crystal & system & theory & remark & result \\
\hline
EtOH adsorbed on Co(0001), with a full layer of H in fcc hollows & molecularly adsorbed at 1.19 per nm² & r2SCAN+rVV10 & not checked against measurements & adsorption energy (negative if bound) -0.34 eV \\
H$_{2}$O adsorbed on Rh(111) with an Cl precoverage of 7.0 nm⁻² & slab cell with a surface area of 1.01 nm² & rev-vdW-DF2 & this method missed its lab check on clean surfaces & adsorption energy E$_{ads}$ (negative = bound) -0.62 eV; adsorption energy relative to that on the clean surface (positive = destabilized) -0.12 eV \\
SiH3(NMe2) adsorbed on bare GaAs(110) & molecularly adsorbed at 0.74 per nm² & HSE06-D3//r2SCAN+rVV10 & the same calculation in r2SCAN+rVV10 missed its lab check & adsorption energy (negative if bound) -1.09 eV \\
Si$_{2}$H$_{6}$* on ScSi(010) (Sc/Si termination, cell with c < a < b) & - & optB88-vdW//rev-vdW-DF2 & the same calculation in rev-vdW-DF2 missed its lab check & adsorption energy E$_{ads}$ (negative = bound) -1.88 eV; formation energy relative to SiH$_{4}$(g) and H$_{2}$(g) -1.75 eV \\
N2O adsorbed on β-Si3N4(0001) with 6.0 F and 6.0 NH per nm² & coverage 0.67 per nm², intact & ωB97M-V//r2SCAN+rVV10 & not checked against measurements & adsorption energy (negative if bound) -0.26 eV \\
ZnEt2 adsorbed on fluorinated bixbyite Y2O3(111), with 3.1 bridging F per nm² & molecularly adsorbed at 0.52 per nm² & ωB97M-V//r2SCAN+rVV10 & not checked against measurements & adsorption energy (negative if bound) -1.37 eV \\
TiCl$_{4}$ adsorbed on the bare (110) facet of Mo & molecularly adsorbed at 0.89 per nm² & RPA@PBEsol//r2SCAN+rVV10 & not checked against measurements; partly dissociated, with a bond stretched by over 18%; at best metastable, as a reacted form is lower in r2SCAN+rVV10 & adsorption energy (negative if bound) -3.86 eV \\
CH$_{3}$* on RuAl(100) (Al-terminated) with 16.7 O per nm² pre-adsorbed & slab cell with a surface area of 1.07 nm² & RPBE//rev-vdW-DF2 & the same calculation in rev-vdW-DF2 missed its lab check on clean surfaces; the surface itself rearranges; the layer rearranges into a lower form than its reference; an adsorbed state may be short-lived; the layer has a lower arrangement that the search missed & adsorption energy E$_{ads}$ (negative = bound) 0.15 eV; adsorption energy relative to that on the clean surface (positive = destabilized) 2.19 eV \\